Computed values

Crystal; System; Method; Remark; Result
aminated m-HfO2(001) with 3.8 bridging NH2/nm² and 3.8 bridging OH/nm²; "surface O atom (bonded to 2 Hf, and to C of the adsorbate; accepting an H bond from O; 0.3 Å below the adsorbate-free surface's top heavy atom) beside intact adsorbed CO2, θ = 0.95 nm⁻²"; r2SCAN ΔSCF on r2SCAN+rVV10 geometries; "its lab check passed, but had no case like this; the surface is metastable, as it has a lower form; at best metastable, as a reacted form is lower"; "O 1s core-level binding energy (CLBE, from the surface's pre-adsorption vacuum level, aligned to one measured peak) 536.15 eV; ΔBE(O 1s) vs. the substrate peak 1.44 eV; O 1s initial-state shift vs. the substrate line 0.88 eV; O 1s XPS shift due to final-state effects, measured from the substrate's own peak 0.56 eV"
am-SiO2 with a surface OH concentration of 4.1 per nm²; "surface O atom (bonded to Si, and to Ta of the adsorbate; accepting an H bond from O; 0.2 Å below the adsorbate-free surface's top heavy atom; one of 2 alike) beside the adsorbed product of the step O-H* + O-Ta(NMe2)4* → (O)2Ta(NMe2)3* + HNMe2 (earlier: Ta(NMe2)5 binds at O-H and loses NMe2 as HNMe2), θ = 0.69 nm⁻²"; PBEsol ΔSCF on r2SCAN+rVV10 geometries; "its lab check passed, but had no case like this; one small patch, and a learned potential made the glass; the surface is metastable, as it has a lower form; the product may have lower forms"; "O 1s core-level binding energy (CLBE, from the surface's pre-adsorption vacuum level, aligned to one measured peak) 536.45 eV; ΔBE(O 1s) vs. the substrate peak -1.71 eV"